RbH2OF (010) [Pnma, orthorhombic], t_film = 8.3 Å | PBEsol | electron affinity χ 1.2 eV
ordered In0.4Ga0.4Al0.2As (100) [I-4m2, tetragonal], t_film = 8.2 Å | HSE06 | surface formation energy 0.6 J/m²
Ba2AuN (11-20) [R-3m, rhombohedral], t_film = 10.0 Å | r²SCAN | VBM depth below vacuum 2.6 eV
Rb2PdH4 [I4/mmm, tetragonal] | SCAN (remark: doubtful) | hole eff. mass (directional harmonic avg.) 7.390 m_e
Hf3TaNb3C7 [Cm, monoclinic] | LDA | DOS within ~0.4 eV of E_F 0.286 states/eV per atom
In2Ga2N3As [R3m], (11-20) surface, 5.3 Å film | PBEsol | VBM depth below vacuum 5.0 eV
ordered Cd0.2Hg0.6Zn0.2Te [Imm2, orthorhombic] | PET-OMAD-S+D3(BJ) (machine-learned potential) (remark: without LO-TO splitting) | highest Γ-point phonon frequency 184 cm⁻¹
Sc4C3 [I-43d, cubic], Br atom occupying a C lattice site (Br_C), sublattice concentration 1/12 | PBEsol (remark: doubtful: the moment doesn't fit the electron count, so bands are partly filled on this k-mesh) | calculated electronic gap between occupied and empty levels 0.000 eV
CaMg4Rh [Pmma, orthorhombic], neutral Mg vacancy (V_Mg) (5-fold site), 24 atoms per supercell | r²SCAN (remark: doubtful: the result may have an error that comes from the set-up or the analysis) | average outward displacement of the defect's nearest neighbors 0.093 Å
NbMo2Se2Te4 [P3m1, trigonal] | r2SCAN+rVV10 | lattice parameter along the a axis 3.513 Å | c-axis length 21.20 Å
TaPt2S3Se3 [Cm, monoclinic], ultrathin sheet, 2 ML | r²SCAN | DOS within ~0.2 eV of E_F 0.493 states/eV per atom
Cs2IrCl4Br2 [I4/mmm], (100) surface, 14.8 Å film | PBEsol | magnetization M 0.1 μ_B/atom
Ta2RuNiSn2 [I-42d, tetragonal] | MACE-MPA-0 (machine-learned potential) | G_VRH 56.47 GPa | Young's modulus E in the Hill approximation 153.7 GPa | C11 275.9 GPa | C12 145.3 GPa | C13 136.2 GPa | C33 272.4 GPa
NiBi2F8, Pb substituting for Bi in a sheet, 1 in 6 | PBEsol (remark: not the ground state) | calculated electronic gap between occupied and empty levels 0.000 eV
Nb3Te4 [P63/m], S substituting for Te (6-fold site), 1 in 16 | MS0 | DOS within ~0.4 eV of E_F 0.397 states/eV per atom
AuSi7C8 [Cm, monoclinic], far configuration | HSE06 (remark: doubtful: it includes the strain energy of another functional's geometry) | energy change ΔE on forming the pair from isolated defects -1.492 eV